Simulation summary

| Compound | Functional | Remark | Standard deviation of the transition level ε(0/-1) over void-adjacent sites [eV] | Standard deviation of the transition level ε(-1/-2) over void-adjacent sites [eV] |
|---|---|---|---|---|
| O2 molecule at an interstitial site in amorphous InGaZnO with an In:Ga:Zn ratio of 2:1:3 | DD-PBE0 | a learned potential made the glass; not checked against measurements, and a related check on crystals missed | 0.30 | 0.34 |